DFT results

α-cristobalite SiO2(101) with a single-silanol density of 4.9 nm⁻², band of the Si-O stretch of OH bonded to Al and Si (one mode per cell) at the reacting site before the step Al-O-H* + Hf(NMe2)4 → Al-O-Hf(NMe2)3* + HNMe2 (earlier: AlMe3 monomer binds at O-H and loses Me as CH4, then H2O replaces the grafted group's Me with OH, releasing CH4 (twice)), 1.6 nm² surface cell | GGA-PBEsol (remark: not checked against measurements; less sure, as it couples to atoms that were held; rough, from few k-points) | sum of the two in-plane components of the infrared intensity per cell 480 km/mol
Ru(0001) with 0.25 ML of O in hcp hollows, (2×2), band of the antisymmetric deformation of CH3 bonded to N (mixed with the umbrella of CH3 bonded to N; the higher in wavenumber of 2 such; 16 modes per cell) at the reacting site after the step Hf(NMe2)4 → Hf(NMe2)3* + NMe2*, 1.0 nm² surface cell | rev-vdW-DF2 (remark: not checked against measurements; the product may have lower forms) | out-of-plane IR intensity per cell 12 km/mol
otherwise H-covered Si(110), band of the bend of SiH bonded to three Si (the lower in wavenumber of 2 such; one mode per cell) at the reacting site after the step Si2H6(g) → SiH3* + SiH3* (at two bonded surface atoms (bare Si and bare Ge)), 1.3 nm² cell | GGA-PBEsol (remark: not checked against measurements; the product may have lower forms; rough, from few k-points) | sum of the two in-plane components of the infrared intensity per cell 230 km/mol
β-Si3N4(10-10) with surface densities of 4.5 nm⁻² for NH2 and 4.5 nm⁻² for NH, band of the Si-N stretch of NH2 bonded to Si (2 modes per cell) at the reacting site after the step N-H* + Hf(NMe2)4 → N-Hf(NMe2)3* + HNMe2, 1.3 nm² surface cell | r²SCAN+rVV10 (remark: not checked against measurements; the product may have lower forms) | out-of-plane IR intensity per cell 35 km/mol